- an adlayer of dmap on Ni/Si-terminated NiSi(010) (axes b < a < c), 1.73 nm² cell, dmap: 1-dimethylamino-2-propoxide: rev-vdW-DF2 (remark: not checked against measurements) coverage-dependent average formation energy per adsorbate, θ = 0.6 nm⁻², relative to CH4, H2O, NH3 and H2 in the gas phase 2.13 eV, coverage-dependent average formation energy per adsorbate, θ = 1.2 nm⁻², relative to CH4, H2O, NH3 and H2 in the gas phase 2.16 eV, coverage-dependent average formation energy per adsorbate, θ = 1.7 nm⁻², relative to CH4, H2O, NH3 and H2 in the gas phase 2.45 eV, coverage-dependent average formation energy per adsorbate, θ = 2.3 nm⁻², relative to CH4, H2O, NH3 and H2 in the gas phase 2.63 eV, coverage-dependent average formation energy per adsorbate, θ = 2.9 nm⁻², relative to CH4, H2O, NH3 and H2 in the gas phase 2.87 eV, coverage-dependent average formation energy per adsorbate, θ = 3.5 nm⁻², relative to CH4, H2O, NH3 and H2 in the gas phase 3.09 eV
- an adlayer of CH3O on Si/Ti-terminated Ti5Si3(0001), 1.44 nm² cell: RPBE//rev-vdW-DF2 (remark: not checked against measurements; the program warned about an electronic state) adlayer formation energy per adsorbate at 0.7 nm⁻², from CH4(g), H2O(g) and H2(g) -0.55 eV, adlayer formation energy per adsorbate at 2.8 nm⁻², from CH4(g), H2O(g) and H2(g) -0.26 eV, adlayer formation energy per adsorbate at 3.5 nm⁻², from CH4(g), H2O(g) and H2(g) -0.11 eV, adlayer formation energy per adsorbate at 4.2 nm⁻², from CH4(g), H2O(g) and H2(g) 0.00 eV, adlayer formation energy per adsorbate at 5.6 nm⁻², from CH4(g), H2O(g) and H2(g) 0.17 eV
- an adlayer of NH2 on Al-terminated Ni2Al3(10-11), 1.21 nm² cell: rev-vdW-DF2 (remark: not checked against measurements; the surface itself rearranges) E_form per adsorbate (mean, 10.8 nm⁻², reference states NH3(g), H2(g)) -0.96 eV, E_form per adsorbate (mean, 11.6 nm⁻², reference states NH3(g), H2(g)) -0.87 eV, E_form per adsorbate (mean, 13.2 nm⁻², reference states NH3(g), H2(g)) -0.72 eV
- B-covered Ir(100) surface (atomic B adlayer), slab area 1.19 × 10⁻¹⁴ cm² per cell: r2SCAN+rVV10//rev-vdW-DF2 (remark: the surface itself rearranges) E_form per adsorbate (mean, 15.9 nm⁻², reference states BH3(g), H2(g)) -1.89 eV, E_form per adsorbate (mean, 20.1 nm⁻², reference states BH3(g), H2(g)) -1.77 eV, E_form per adsorbate (mean, 23.5 nm⁻², reference states BH3(g), H2(g)) -1.39 eV